ScLaSrO4 (No. 107) / GGA-PBEsol / electron effective mass 0.71 m₀
AlGaZnS4 (No. 82), biaxial ε∥ = +2.4%, (001) plane / HSE06@PBE / calculated band gap 3.84 eV
TaCu2Al (P4/mmm) / GGA-PBEsol / heat of formation -0.12 eV atom⁻¹
Ni4Pd5 (No. 71), uniaxially strained by +2% along [100] / r²SCAN / maximum first-shell bond length around palladium 2.775 angstrom / avg. transverse strain εT -0.729 %